Computed values

HSE06 gives aluminum–germanium co-doped tetragonal Hf0.5Zr0.5O2 (P42/nmc), on 12.5% and 6.25% of cation sites respectively, with 3.12% of O sites vacant as compensation (σ = 0, single SQS configuration, Hf13Zr13Al4Ge2O62) (remark: the same calculation in r2SCAN+rVV10 missed its lab check; the tetragonal cell is distorted, and is tetragonal only on average) a mean static permittivity (at fixed strain) of 25.1, a lowest principal static permittivity (at fixed strain) of 19.7, a middle principal static permittivity (at fixed strain) of 24.4 and a highest principal static permittivity (at fixed strain) of 31.1.

r²SCAN ΔSCF predicts that substitutional Cd on the Si site in zinc blende Si0.5Ge0.5 (F-43m) (an ordered alloy, charge -2, atom: Ge with 3 Si at 2.36 to 2.37 Å and 1 Cd at 2.51 Å, 2.5 Å from the defect) (remark: such values missed their lab check; one k-point can split like atoms by about 0.3 eV) has a core-level Ge 2p binding-energy shift (relative to the perfect crystal) of -1.20 eV, an initial-state part of the Ge 2p shift (relative to the perfect crystal) of -1.15 eV and a final-state (screening) part of the Ge 2p shift (relative to the perfect crystal) of -0.05 eV.

r²SCAN+rVV10 gives B-substituted wurtzite AlN (16.7% of all cation sites) with neighboring c-plane cation layers filled one by one (unstrained Al40B8N48 supercell) a volume per cation site of 19.77 Å³, a c/a ratio of 1.566 and a mean internal parameter u of 0.3750.

r2SCAN gives cubic indium phosphide (F-43m) ([111] compression with full transverse and shear relaxation) a strain energy (at 12% compressive strain) of 130.7 meV/atom, a strain energy (at 14% compressive strain) of 177.0 meV/atom, a strain energy (at 16% compressive strain) of 229.4 meV/atom, a strain energy (at 18% compressive strain) of 287.3 meV/atom, a strain energy (at 20% compressive strain) of 350.3 meV/atom and a strain energy (at 22% compressive strain) of 417.2 meV/atom.

HSE06 on r²SCAN geometries predicts that a Ga atom (bonded to 4 O; 3.74 Å from the defect) at interstitial H (charge -1; as a hydroxyl; nearest metals Zn at 2.6 Å, In at 2.8 Å, In at 2.8 Å, Zn at 2.9 Å and Zn at 3.1 Å) in low-density a-InGaZnO4 (ρ = 4.75 g/cm³) (remark: such values missed their lab check; a learned potential made the glass; it may ionize in a larger cell; metals trap two of the electrons, and in HSE06 such forms are almost never as stable as charge +1) has a quadrupole coupling C_Q of ⁷¹Ga of -18.7 MHz.

HSE06 + Boltzmann transport with a constant mean free path gives monoclinic Rh2Al9 (P21/c) (r²SCAN geometry, a < b < c setting) (remark: the same calculation in r2SCAN missed its lab check) an apparent carrier density from the size of the mean Hall coefficient at 295 K of 1.06 ×10²² cm⁻³ and a Hall mobility at 295 K per nm of mean free path of 2.16 cm²/(V s).

r²SCAN+rVV10 gives rutile TiO2 with 2 Ti replaced by La and 2 O by F in a supercell of 8 formula units (lowest-energy config. found, stress = 0, SG P1, ideal rutile axes, a ≤ b) (remark: not checked against measurements; the rutile cell is partly reconstructed; undoped rutile TiO2 comes out much too soft; includes local shifts around the defects) a mean polar displacement of Ti along a of 0.003 Å, a mean polar displacement of Ti along b of 0.035 Å, a mean polar displacement of Ti along c of 0.034 Å and an ionic polarization from formal charges of 7.0 μC/cm².

r²SCAN ΔSCF on HSE06 geometries gives a Si atom (bonded to 4 O at 1.62 to 1.63 Å; 1.8 Å from the defect's centre; 4.2 Å into the amorphous Si4O5N2 from the interface) at an N vacancy (charge -1; 3.0 Å into the amorphous Si4O5N2 from the interface) in a stack of Si4O5N2 on Si(001) (remark: atoms' shifts narrowly missed their lab check; one small model of the interface; atoms move off their sites; the frozen core made Si's shifts 12% too large in test molecules) a core-level Si 2p binding-energy shift (relative to the same atom without the defect) of -0.06 eV.

r2SCAN predicts that an O atom (bonded to 2 In, 1 Ga and 1 Zn; 3.08 Å from the defect) at interstitial H (charge +1; as a hydroxyl; nearest metals Ga at 2.4 Å, Ga at 2.7 Å, In at 2.7 Å, Zn at 2.8 Å and Ga at 2.9 Å) in amorphous In-Ga-Zn-O (In:Ga:Zn = 2:3:1) (remark: not checked against measurements; a learned potential made the glass; without the cell's charged background, about 0.2 eV higher per unit of positive charge; with the core hole its sign may differ) has an initial-state O 1s binding-energy shift (relative to its element's mean in the defect-free film) of 0.54 eV and an initial-state O 1s binding-energy shift (relative to the same atom without the defect) of -0.01 eV.

HSE06 (partly with r²SCAN force constants) + T-matrix and Boltzmann transport predicts that a vacancy on N's site in c-boron nitride (charge state +3, free-carrier scattering neglected) (remark: the same calculation in r2SCAN missed its lab check on dopants that give free carriers; the defect's scattering is probably a little low; a lower structure may have been missed; this charge state may not be the stable one) has a lattice thermal conductivity at 300 K (1e17 defects/cm³) of 901 W/(m K), a lattice thermal conductivity at 300 K (1e18 defects/cm³) of 865 W/(m K), a lattice thermal conductivity at 300 K (1e19 defects/cm³) of 658 W/(m K), a lattice thermal conductivity at 300 K (1e20 defects/cm³) of 292 W/(m K) and a lattice thermal conductivity at 300 K (1e21 defects/cm³) of 95.5 W/(m K).

detailed balance with unit sticking on RPBE//rev-vdW-DF2 predicts that AlI adsorbed on the Mo (111) facet (remark: the same calculation in rev-vdW-DF2 missed its lab check on binding energies) has a log10 of the desorption rate constant in s⁻¹ (200 °C) of -18.0, a log10 of the desorption rate constant in s⁻¹ (300 °C) of -12.0 and a log10 of the desorption rate constant in s⁻¹ (400 °C) of -7.9.

transition-state theory on PBE0-D3(BJ) with Lindemann falloff gives the gas-phase reaction IrO2 → Ir + O2 (remark: the same calculation in ωB97M-V missed its lab check on main-group rates) a log10 of the rate constant in s⁻¹ (300 °C, in 100 Pa of N2) of -30.5.